Calculated properties

dissociation of adsorbed BHCl into adsorbed BCl and H on Rh(100) by rev-vdW-DF2 (remark: not checked against measurements) → ΔE of reaction with adsorbates at infinite separation -0.92 eV
amorphous Si3N4 with 4.3 F and 4.3 NH per nm², etch step (*N)SiF3 + Cl(g) → *N• + SiClF3(g) (Cl• breaking the last Si-N back bond, from the Si side; once the site has reacted with 2 HF), four-coordinate silicon site, initial bond distances 1.57, 1.58 and 1.58 Å to fluorine and 1.67 Å to nitrogen, 1.16 nm² cell by rev-vdW-DF2//r²SCAN+rVV10 (remark: not checked against measurements; its edge-sharing tetrahedra may be unusually reactive; one patch of a glass that a learned potential made; one site of one small amorphous model; the product is barely a minimum; the surface is metastable, as it has a lower form; without the halogen atom's spin-orbit coupling) → E(adsorbed products) − E(separated reactants) -0.15 eV
surface dissociation step AlCl₂* + * → AlCl* + Cl* on Al/Ru-terminated RuAl(110) by optB88-vdW//rev-vdW-DF2 (remark: this method puts whole depositions too far uphill) → ΔE of reaction with adsorbates at infinite separation -0.12 eV
Si₀.₅Ge₀.₅(100)-(2×1):Cl (one Cl per dimer atom), etch step (*Ge)SiCl3 + *Ge-Cl → *Ge + *Ge + SiCl4(g) (SiCl4 leaving, with a neighbour's Cl; once the site has reacted with 2 Cl2), at the Si that starts bonded to Cl at 2.07, Cl at 2.07, Cl at 2.08, Cl at 2.68 and Ge at 2.55 Å, whose 2.55 Å bond breaks, 1.22 nm² cell by r²SCAN+rVV10 (remark: this method missed its lab check on desorption; includes the strain of a crowded layer; may include the relief of strain in an etched pit; one random arrangement of the alloy) → reaction energy (products separated) -1.55 eV, desorption energy E_des of the volatile product 0.32 eV
reaction Zr(N(CH3)2)4* → Zr(N(CH3)2)3* + N(CH3)2* on Al-terminated D023-ZrAl3(110) by rev-vdW-DF2 (remark: this method puts whole depositions too far uphill) → ΔE of reaction with adsorbates at infinite separation -1.14 eV
amorphous SrTiO3, reaction Sr-O + H2 → Sr-H + H-O of one molecule with one Sr-O bond, at one 2.47 Å bond picked for a low product, with the attacked Sr bonded to 8 O, and the leaving O to 1 Ti and 2 Sr at angles of 102° and 117° to the bond by rev-vdW-DF2 on r²SCAN+rVV10 geometries (remark: the same calculation in r2SCAN+rVV10 missed its lab check on reaction energies; a learned potential made the glass; other bonds change too; the search is unsure in glasses with a metal; reducing the cations instead may be far more favourable; the attacked bond doesn't fully break) → net reaction energy E_rxn (reference: molecule in vacuum and empty glass matrix, negative values favorable) 0.22 eV
H₂O₂* → 2 OH* on Mo(110) with 2.3 EtCp/nm² preadsorbed, surface cell area 1.75 nm² by r²SCAN+rVV10//rev-vdW-DF2 (remark: not checked against measurements; an adsorbed state may be short-lived) → ΔE of reaction with adsorbates at infinite separation -5.69 eV
splitting of adsorbed Ir(cod) into adsorbed Ir(cyclo[CCH₂CH₂CHCHCH₂CH₂CH]) and adsorbed H on iridium(100), cod: 1,5-cyclooctadiene by rev-vdW-DF2 (remark: this method puts whole depositions too far uphill) → ΔE of reaction with adsorbates at infinite separation -0.24 eV
the reaction AlH(CH3)2* → AlH(CH3)* + CH3* on Al/Rh-terminated RhAl(110) precovered with 15.8 Al per nm², 1.01 nm² cell by rev-vdW-DF2 (remark: this method puts whole depositions too far uphill; the surface itself rearranges; an adsorbed state may be short-lived) → ΔE of reaction with adsorbates at infinite separation -0.16 eV
SiH₃SiH₂(ads) → SiH₃(ads) + SiH₂(ads) on Mo₃Si(110) (Si termination, Si precoverage 14.8 nm⁻²), surface cell area 1.35 nm² by rev-vdW-DF2 (remark: not checked against measurements; the surface itself rearranges; an adsorbed state may be short-lived; the layer has a lower arrangement that the search missed) → ΔE of reaction with adsorbates at infinite separation -0.52 eV
GaF₃(011̄2) (5-fold-coordinated site), ligand transfer F* + AlCl3 → Cl* + AlFCl2, which hands Cl to a top Ga atom (originally bonded to 5 F), 2.01 nm² surface cell by RPBE//r²SCAN+rVV10 (remark: not checked against measurements; the ligand ends on another atom) → energy change of reaction, separated reactants to products after desorption -0.34 eV
elementary step SiF₂N(CH₃)₂(ad) → N(CH₃)₂(ad) + SiF₂(ad) on HfSi(210) terminated by Si atoms (axis order b < c < a) by rev-vdW-DF2 (remark: not checked against measurements) → ΔE of reaction with adsorbates at infinite separation 0.63 eV
surface dissociation step Hf(NH₂)F₂* + * → Hf(NH₂)F* + F* on Hf/N-terminated HfN(100) by optB88-vdW//rev-vdW-DF2 (remark: this method puts whole depositions too far uphill) → ΔE of reaction with adsorbates at infinite separation 0.11 eV
non-crystalline HfAl₂O₅, reaction Hf-O + HCl → Hf-Cl + H-O of one molecule with one Hf-O bond, single representative site, r(Hf–O) = 2.07 Å, 7 O on the attacked Hf, 1 Al + 2 Hf on the leaving O, angles to the bond 109°/114° by r²SCAN+rVV10 (remark: this method missed its lab check on reaction energies; a learned potential made the glass; other bonds change too; the search is unsure in glasses with a metal; the molecule falls apart with no barrier; the attacked bond doesn't fully break) → net reaction energy E_rxn (reference: molecule in vacuum and empty glass matrix, negative values favorable) 1.75 eV
the reaction SiH2Cl2* → SiH2Cl* + Cl* on Si-terminated CoSi2(111) precovered with 3.6 CO per nm², 1.12 nm² cell by optB88-vdW//rev-vdW-DF2 (remark: not checked against measurements) → ΔE of reaction with adsorbates at infinite separation -0.25 eV
the reaction Si2H6* → SiH3SiH2* + H* on Si/Ti-terminated Ti5Si3(0001) by RPBE//rev-vdW-DF2 (remark: not checked against measurements; the program warned about an electronic state) → ΔE of reaction with adsorbates at infinite separation -1.13 eV
the reaction CH3CHCH3* → CH3CCH3* + H* on Al-terminated Ni2Al3(10-11) by optB88-vdW//rev-vdW-DF2 (remark: not checked against measurements) → ΔE of reaction with adsorbates at infinite separation 0.09 eV
the reaction cyclo[C(CHCH)CHCHCHCH]* → CHCHCHCHCCHCH* on Ni/Si-terminated NiSi(010) (axes b < a < c) by r²SCAN+rVV10//rev-vdW-DF2 (remark: not checked against measurements) → ΔE of reaction with adsorbates at infinite separation 0.15 eV
reaction AlI* → Al* + I* on Al/Cu-terminated θ-CuAl2(101) by r²SCAN+rVV10//rev-vdW-DF2 (remark: this method puts whole depositions too far uphill) → ΔE of reaction with adsorbates at infinite separation -0.33 eV
a-SiCN:H with 21 at.% H (modeled as Si₄₆N₃₂C₂₆H₂₈), reaction Si-H + HBr → Si-Br + H2 of one molecule with one Si-H bond, single 1.5 Å bond chosen as typical, d(Si–H) = 1.50 Å and d(Si–C) = 1.82, 1.84, 1.88 Å at the attacked Si, leaving H coordinated to 1 Si by rev-vdW-DF2 on r²SCAN+rVV10 geometries (remark: the same calculation in r2SCAN+rVV10 missed its lab check on reaction energies; the glass is a bond-switching model; this glass's gap and easiest reactions may be those of defects) → energy of reaction (referenced to the free gas and pristine glass, with the byproduct desorbed to the gas phase, negative when favorable) -0.50 eV
non-crystalline TeO₂, reaction Te-O + H2O → Te-OH + H-O of one molecule with one Te-O bond, representative scissile bond of 2.13 Å, attacked Te center 4-fold coordinated by O, departing O 2-fold by Te with a bond angle of 132° by rev-vdW-DF2 on r²SCAN+rVV10 geometries (remark: the same calculation in r2SCAN+rVV10 missed its lab check on reaction energies; a learned potential made the glass; other bonds change too) → net reaction energy E_rxn (reference: molecule in vacuum and empty glass matrix, negative values favorable) 0.05 eV
Mo(CO)₅* → Mo(CO)₄* + CO* on Si-terminated Mo₅Si₃(110) by RPBE//rev-vdW-DF2 (remark: this method puts whole depositions too far uphill; a ligand is bound by another atom than usual) → ΔE of reaction with adsorbates at infinite separation -0.27 eV
wurtzite-structure ZnO(0001), hydroxylated, with a bridging OH density of 5.6 nm⁻², reaction O-H* + O-ZnMe* → (O)2Zn* + CH4 (later ligand exchange; following O-H* + ZnMe2 → O-ZnMe* + CH4; the grafted Zn is bonded to one O and one OH of the surface), 1.08 nm² supercell by rev-vdW-DF2//r²SCAN+rVV10 (remark: not checked against measurements; may be largely strain; the polar slab has an unscreened field) → energy of the separated products relative to the initial state 0.91 eV, reaction energy excluding product desorption 0.81 eV, volatile by-product desorption energy 0.10 eV
dissociation of adsorbed SiH₂I₂ into adsorbed SiH₂I and adsorbed I on Ni-terminated δ-Ni₂Si(100), axes ordered b < a < c, at a CH₂CHCH₂ precoverage of 2.9 nm⁻², surface cell area 1.05 nm² by optB88-vdW//rev-vdW-DF2 (remark: not checked against measurements; the layer rearranges into a higher form than its reference, and a lower one may exist; it may split as it lands) → ΔE of reaction with adsorbates at infinite separation -0.66 eV